First-principles data

According to PBEsol on HSE06 geometries, an Y atom occupying a Hf lattice site complexed with an O monovacancy in HfO2 (hafnia) [Pca21] (charge 0, spin 1/2, on the O site with 3 Hf at a mean 2.10 Å, about C1 symmetry) (remark: the electron may be partly the host's own) has a net spin on all the Hf atoms of 0.44 electrons, a net spin on all the O atoms of 0.36 electrons and a net spin on all the Y atoms of 0.20 electrons.